Simulation summary

formula; symmetry; case; theory; remark; net magnetic moment [μB/atom]; lab value
CoNi3Cu2; P3m1; -; HSE; -; 0.79; -
L21 FeCo2Ge; -; -; DFT-LDA; -; 1.22; saturation moment per atom 1.48 μB (Heusler)
CaCuF6; No. 148; -0.8% biaxial strain in the (0001) plane; r²SCAN; -; 0.12; -
Fe2In3; P-3m1; -; PBEsol+SOC; -; 0.87; -
CrAu3; No. 221; -; vdW-DF2; -; 1.15; -
Gd3RbTl2S6; No. 12; -; B1WC; -; 1.75; -
RbCrF6; No. 148; -2.4% biaxial strain in the (0001) plane; HSEsol; -; 0.12; -
nickel cyanamide; No. 166; -; PBEsol+SOC; -; 0.00; -
NiAl2S4; C2/m; on the lattice of NiGa2S4; rVV10; -; 0.00; -
SrFeGe; No. 129; -; AM05; not the ground state; 0.46; -
IrNi; No. 221; on the lattice of IrAl; PBEsol+SOC; -; 0.00; -
PbCr2I6; No. 12; -; PBEsol+SOC; -; 0.89; -
Gd2B; No. 166; -; PBEsol+SOC; -; 5.08; -
Co4CuAgAl2; No. 65; -; PBEsol+SOC; -; 0.54; -
NbMoSe2Te2; No. 156; -; optB88-vdW; -; 0.01; -
V3Al; Pm-3n; -; mBEEF; doubtful; 0.47; -